DFT results

crystal  space group  case  measured  functional  remark  result
barium scandium tantalum oxide (Ba2ScTaO6)  P4/mmm, #123  biaxial ε_∥ = -2.4%, (001) plane  -  DFT (PBE)  -  length of lattice vector a 4.032 angstrom; c 8.534 angstrom; ρ 7.142 g/cc; mean nearest-neighbor separation 2.163 angstrom; smallest first-neighbour distance of scandium 2.016 angstrom; distance from Sc to its farthest first-shell neighbor 2.284 angstrom
Pb2ZrTiO6  P4/mmm  on the lattice of Ba2ZrTiO6  -  DFT (PBE)  -  directionally averaged hole effective mass (harmonic mean) 0.464 m0
lead cadmium hydride (PbCdH4)  P4/mmm, #123  at p = 6 GPa  -  DFT-LDA  -  N(E) within ~0.2 eV of E_F 0.152 states/eV per atom
iridium cobalt silicide (IrCo3Si4)  R3, #146  -  -  rVV10  -  lowest Γ-point phonon frequency excluding acoustic modes (imaginary reported as negative) 132.7 cm-1
ordered Mg0.125Zn0.875O  Amm2, #38  -  -  r2SCAN meta-GGA  -  electron effective mass m* 0.21 m0
cesium lithium molybdenum sulfide (CsLiMoS4)  F-43m, #216  -  -  DFT (PBE)  -  directionally averaged hole effective mass (harmonic mean) 1.263 m0
WMoSe4  P-6m2  -1.2% biaxial strain in the (0001) plane  -  DFT-LDA  -  lowest Γ-point phonon frequency excluding acoustic modes (imaginary reported as negative) 30.53 cm-1
TiSiO4  Cmmm, #65  -  -  MACE-MPA-0 (machine-learned potential)  without LO-TO splitting  top zone-centre optical mode 833 cm-1
ordered SnSe0.5Te0.5  P-6m2, #187  -  -  DFT (PBE)  -  ρ 6.004 g/cc; mean nearest-neighbor separation 3.106 angstrom; length of lattice vector a 4.302 angstrom; c 7.660 angstrom; average distance from the Sn site to its 8 nearest neighbors 3.311 angstrom
TiSi3C4  P3m1, #156  lattice fixed to that of ZrSi3C4  -  GFN1-xTB (tight binding)  -  calculated min. direct gap 0.779 eV
palladium telluride (Pd3Te)  Fm-3m, #225  -  -  r2SCAN meta-GGA  doubtful: it includes the strain energy of another functional's geometry  E_f -0.19 eV/atom
barium manganese oxide (BaMnO3)  P6_3mc, #186  -  -  PBEsol+U  -  magnetic moment 0.60 μB per atom
Y-Nb-Pt-Zn compound YNbPtZn  Pm, #6  biaxial ε_∥ = -0.5%, (001) plane  -  DFT (PBE)  -  distance from Nb to its farthest first-shell neighbor 3.394 angstrom; out-of-plane strain normal to (001) 0.610 %
Ag-Cu-Zn compound AgCuZn2  P4/mmm, #123  +4.5% strain along [110], no Poisson relaxation  -  DFT (PBEsol)  -  N(E) within ~0.2 eV of E_F 0.249 states/eV per atom; mean carrier speed at the Fermi energy 11.97 10⁵ m/s; total energy per atom referenced to zero strain 16.41 meV/atom; axial stress under uniaxial loading (tensile positive) 8.569 GPa
wurtzite GaN  P6_3mc, #186  -  band gap = 3.36 eV (300 K, direct)  DFT (PBE)  -  calculated band gap 1.96 eV
Al3PAs2  Cmc2_1, #36  uniaxial strain ∥ [010]: +3%  -  DFT (PBEsol)  without LO-TO splitting  top zone-centre optical mode 407 cm-1
MnCoPd3Ni3  P4mm  -1% uniaxial strain along [001]  -  DFT (PBE)  -  magnetic moment 1.05 μB per atom
Mg2AsBr  R3m, #160  at p = 8 GPa  -  HSE06@PBE  -  calculated band gap 1.11 eV
tin zinc oxide (Sn2Zn3O5)  R3m, #160  -  -  DFT (PBE)  -  E_f -1.15 eV/atom
Pb4SnS2Te3  C2/m, #12  biaxial ε_∥ = -1%, (001) plane  -  DFT-LDA  -  volume 29.0 Å^3/atom
ST12 Ge  -  -  bulk modulus = 76 GPa (Ge-III, st12, pressure derivative fixed at 5, compression)  DFT (PBE)  -  bulk modulus B 52 GPa
ordered NbAs0.5P0.5  Imm2, #44  -  -  DFT (PBEsol)  -  volume 16.3 Å^3/atom
Sr-Zr-Pd-Ga compound SrZrPd4Ga4  P4mm, #99  -  -  MACE-MPA-0 (machine-learned potential)  -  volume 18.8 Å^3/atom
GeSiO4  C2  +4.5% biaxial strain in the (001) plane, other dimensions held  -  HSE06@PBE  -  calculated min. direct gap 5.970 eV
GeSe2  I-42d, #122  -  -  PET-OMat-S (machine-learned potential)  without LO-TO splitting  top zone-centre optical mode 280 cm-1
ordered Sn0.5Ge0.25Si0.25O2  Cmmm, #65  -  -  DFT (PBE)  without LO-TO splitting  top zone-centre optical mode 774 cm-1
ZrSSe  -  two-dimensional (2D) nanosheet  -  DFT (PBE)  doubtful  ionization potential 5.83 eV
ordered FeCuIn0.5Al0.5  P-6m2, #187  -  -  DFT (PBE)  -  magnetic moment 0.76 μB per atom
ordered Cd0.25Hg0.75S0.25Te0.75  Pmm2, #25  uniaxial strain ∥ [100]: +2.25%  -  PET-OMAD-S (machine-learned potential)  -  lowest Γ-point phonon frequency excluding acoustic modes (imaginary reported as negative) 17.62 cm-1
rubidium sodium chromium fluoride (Rb2NaCr3F12)  R-3m, #166  -  -  r2SCAN meta-GGA  -  maximum spin magnetic moment on a single atom 2.860 μB
ordered OsGe0.25Si0.75  R3, #146  biaxial ε_∥ = -3%, (11-20) plane  -  HSE06@PBE  doubtful: the step to a band edge, which was taken from another method's bands, may not hold here  calculated min. direct gap 0.666 eV
magnesium copper oxide (MgCuO2)  Cm, #8  -  -  r2SCAN meta-GGA  -  calculated band gap 0.00 eV